Simulation summary

The reaction O-WCl4* + N2H4 → O-WCl3(NHNH2)* + HCl (co-reactant's ligand exchange; following O-H* + WCl5 → O-WCl4* + HCl; the grafted W is bonded to one O and one OH of the surface) on hydroxylated (101) surface of α-cristobalite SiO2, 4.9 OH nm⁻², all single silanols (1.63 nm² simulation cell) was studied in RPBE//r²SCAN+rVV10 (remark: not checked against measurements), where its precursor-state adsorption energy before reaction (negative = bound) equals -1.21 eV and its reaction energy from separated reactants to separated products, best site found equals -0.45 eV.
Within binary-encounter-Bethe (BEB) theory on G0W0 levels//ωB97X-D3(BJ), gaseous MoMe(CO)3 (name: tricarbonyl(methyl)molybdenum) (remark: not checked against measurements) is found to have a σ_ion (total, electron impact, 50 eV) of 17.1 Å², a σ_ion (total, electron impact, 70 eV) of 18.4 Å², a σ_ion (total, electron impact, 100 eV) of 18.2 Å², a σ_ion (total, electron impact, 200 eV) of 15.0 Å², a σ_ion (total, electron impact, 500 eV) of 9.04 Å² and a σ_ion (total, electron impact, 1000 eV) of 5.55 Å².
gaseous ICl2 (name: iodine dichloride) was studied in binary-encounter-Bethe (BEB) theory on G0W0 levels//ωB97X-D3(BJ) (remark: not checked against measurements), where its electron-impact ionization rate constant (Maxwellian EEDF, T_e = 2 eV) equals 3.3e-16 m³/s, its electron-impact ionization rate constant (Maxwellian EEDF, T_e = 3 eV) equals 2.9e-15 m³/s, its electron-impact ionization rate constant (Maxwellian EEDF, T_e = 5 eV) equals 1.9e-14 m³/s and its electron-impact ionization rate constant (Maxwellian EEDF, T_e = 10 eV) equals 9.5e-14 m³/s.
the phosphorus impurity at a Σ13 (510)/[001] symmetric tilt grain boundary in face-centered cubic copper (substitutional (Cu replaced), solute loading 3.07 atoms per nm²) was studied in PBEsol + Landauer transport (remark: the same calculation in r2SCAN missed its lab check on pure metals' clean boundaries; may not be converged), where its ΔRA relative to the clean boundary equals 0.225 fΩ m², its resistance–area product (RA) equals 0.337 fΩ m², its average reflection probability R equals 27.6 % and its Landauer conductance per unit area equals 0.8199 ×10¹⁵ S/m².
Within HSE06-D3(BJ)//r²SCAN+rVV10, the reaction CH4(g) + H* → CH3* + H2(g) (exchange with a surface group; the two bonds swap partners) at a surface C atom on H-terminated 4H-SiC(000-1) (computational cell spanning 0.98 nm^2) (remark: not checked against measurements) is found to have an energy of adsorption of the unreacted species (exothermic taken as negative) of -0.14 eV, a reaction energy from separated reactants to separated products of 0.80 eV, a relative energy of the adsorbed product state before desorption (separated reactants = 0) of 0.74 eV and a ΔE_des (gaseous product) of 0.06 eV.
Zinc substituting for aluminum in wurtzite AlN (P63mc, No. 186) (charge +1, spin 1, about Cs symmetry, nucleus: Al with 4 N at 1.88 to 1.89 Å, 3.74 Å from the atom with the most spin, mean of 2 alike) was studied in DFT-HSE06 (remark: the isotropic part lacks core polarization), where its principal ²⁷Al hyperfine coupling of smallest magnitude equals -2.86 MHz, its intermediate-magnitude principal value of the ²⁷Al hyperfine tensor equals -5.17 MHz and its largest-magnitude principal component of A(²⁷Al) equals -5.30 MHz.
the reaction (Cp)* → cyclo[CCHCHCHCH]* + H* on Si-terminated NiSi2(111) precovered with 15.6 Si per nm² (periodic surface cell of 1.15 square nanometres) was studied in optB88-vdW//rev-vdW-DF2 (remark: the same calculation in rev-vdW-DF2 missed its lab check on clean surfaces' barriers; the barrier may be too high, as the path starts above the reactants' lowest state; the surface itself rearranges), where its transition-state energy relative to that on the clean surface, both referenced to the gas phase equals 0.18 eV.
Within ωB97M-V//ωB97X-D3(BJ), the RhH3···AlH2Cl product complex formed by gas-phase ligand exchange between RhH2Cl and AlH3 (calculated as a singlet) (remark: not checked against measurements) is found to have a H − H(separated reactants) at 298 K of -289.4 kJ/mol.